Computed values

Formula & System & Method & Remark & Result \\
\hline
α-cristobalite SiO2(101) with 4.9 single silanols per nm² & C atom (in C10H10LaO3; bonded to H and 2 C; C-C 1.38 to 1.49 Å) of the adsorbed product of the step O-La(C5H5)2* + O3 → O-La(C5H5)(C5H5O3)* (earlier: LaCp3 binds at O-H and loses Cp as CpH), coverage 0.61 per nm² & HSE06 ΔSCF on r2SCAN+rVV10 geometries & not checked against measurements; the product may have lower forms; less sure, as electrons probably drifted into a level that the hole pulls down & core-level C 1s binding-energy shift (relative to C bonded to H, 2 C and La in gaseous LaCp3) -1.03 eV \\
hydroxyl-covered monoclinic HfO$_{2}$(-111) with OH densities of 2.3 nm⁻² (terminal) and 2.3 nm⁻² (bridging) & C atom (bonded to 3 H and C) of intact adsorbed HNEtMe, at a coverage of 0.76/nm² & PBEsol ΔSCF on r2SCAN+rVV10 geometries & not checked against measurements & core-level C 1s binding-energy shift (relative to C bonded to 3 H and C in gaseous HNEtMe) -0.70 eV \\